1. TaIrCu4 in F-43m, No. 216, neutral Ta_Ir defect, 24-atom supercell, elemental reference states: PET-OMat-S (machine-learned potential) formation energy 1.48 eV
2. MgPt4PdSb in P4/mmm, No. 123, neutral Pd_Sb defect, 28-atom supercell, elemental reference states: PBEsol (remark: doubtful) formation energy 2.57 eV
3. Mn10Ge3Si3 in P-62m, neutral N interstitial, 32-atom cell, from the pure elements: MACE-MPA-0 (machine-learned potential) formation energy -0.63 eV
4. Sc6Si2Te3Se in P-1, No. 2, neutral Se_Te defect (site 1 of 2), 36-atom supercell, elemental reference states: OFR2 (remark: doubtful: it includes the strain energy of another functional's geometry) formation energy -0.75 eV
5. SrCa2ZnN in P4/mmm, No. 123, neutral N_i defect, 30-atom supercell, elemental reference states: PBEsol formation energy -1.35 eV
6. Fr3Cu3As2 in R-3m, No. 166, neutral H_i defect, 32-atom supercell, elemental reference states: PBEsol (remark: doubtful) formation energy 0.98 eV
7. V3W in Fm-3m, No. 225, neutral H_i defect, W-rich environment, 32 atoms per supercell: r2SCAN+SOC (remark: doubtful: it includes the strain energy of another functional's geometry) formation energy -0.25 eV
8. Zr2Pd9Cu in P4/mmm, neutral Cu-on-Pd antisite (site 2 of 4), 24-atom cell, from the pure elements: PBEsol formation energy 0.64 eV
9. HfAuAl in P6_3/mmc, No. 194, neutral Au_i defect, 36-atom supercell, elemental reference states: r2SCAN (remark: doubtful: the cell's symmetry or starting geometry may have kept it from a lower structure) formation energy 3.06 eV
10. HfSn3S3Se5 in P3m1, No. 156, neutral V_Se defect (site 3 of 5), 36-atom supercell, elemental reference states: PET-OMAD-S (machine-learned potential) (remark: doubtful: it includes the strain energy of another functional's geometry) formation energy 1.10 eV
11. Zr6C3N2 in C2/m, No. 12, neutral V_N defect, 33-atom supercell, elemental reference states: LDA (remark: doubtful: it includes the strain energy of another functional's geometry) formation energy 4.53 eV
12. ZrNb3V8 in P3m1, No. 156, neutral v_Nb defect (next to 4 Nb and 12 V), 36-atom supercell, elemental reference states: PET-OMat-S (machine-learned potential) formation energy 4.74 eV
13. GaAl7As4Sb4 in R3m, No. 160, neutral Ga_Al defect (site 3 of 7), 48-atom supercell, elemental reference states: PET-OMat-S (machine-learned potential) formation energy 0.08 eV
14. La2MnAu3Ge4 in P-4m2, neutral Au-on-Ge antisite (site 2 of 3), 30-atom cell, from the pure elements: r2SCAN formation energy -0.06 eV
15. YAuAgAl in F-43m, neutral Au-on-Al antisite, 32-atom cell, from the pure elements: LDA (remark: doubtful: it includes the strain energy of another functional's geometry) formation energy 0.17 eV
16. BaFe2Al9 in P6/mmm, No. 191, neutral C_i defect, 24-atom supercell, elemental reference states: r2SCAN-L (remark: doubtful: it includes the strain energy of another functional's geometry) formation energy 2.25 eV
17. Sc3Sb2Te in P6_3/mmc, No. 194, neutral Te_Sc defect (next to 6 Sb), 48-atom supercell, elemental reference states: LDA (remark: doubtful: it includes the strain energy of another functional's geometry) formation energy 4.47 eV
18. Cd2HgSTe2 in I-4m2, No. 119, neutral Cd_Te defect, 30-atom supercell, elemental reference states: r2SCAN (remark: doubtful: it includes the strain energy of another functional's geometry) formation energy 2.28 eV
19. Hf3Ti2NbO10 in Cm, No. 8, neutral V_Hf defect (site 1 of 3), 48-atom supercell, elemental reference states: vdW-DF2 (remark: doubtful: it includes the strain energy of another functional's geometry) formation energy 2.48 eV
20. GaAlS3 in P1, No. 1, neutral V_Al defect (4-fold site), 30-atom supercell, elemental reference states: SCAN (remark: doubtful: it includes the strain energy of another functional's geometry) formation energy 5.29 eV
21. HfZr12Al3 in P4/mmm, No. 123, neutral V_Zr defect (site 5 of 5), 32-atom supercell, elemental reference states: r2SCAN formation energy 2.31 eV
22. Ti3VN4 in Cmmm, No. 65, neutral v_V defect, 32-atom supercell, elemental reference states: PBEsol formation energy 2.19 eV
23. Cu4In3GaO8 in P2/m, neutral O vacancy (site 2 of 4), 32-atom cell, from the pure elements: r2SCAN+D4 formation energy 4.32 eV
24. In3GaTe2Se2 in Pm, No. 6, neutral Cu_i defect, 32-atom supercell, elemental reference states: HSE06+D3(BJ) (remark: doubtful: it includes the strain energy of another functional's geometry) formation energy 1.42 eV